With HISS, we obtain for a hexagonal Zr6PdSe2(10-10) slab (space group P-62m, #189) (d_slab = 19.3 Å) a calculated energy band gap of 0.00 eV.